1. Ag5Al4 [I4/mmm], neutral C in an interstitial position (C_i), 27-atom cell: r2SCAN DOS near E_F (about ±0.4 eV) 0.308 states/eV per atom
2. Mo3S3SeTe2 [Cm], 2D sheet, 2 layers: r2SCAN+D3(BJ) energy of cleavage 0.5 J/m^2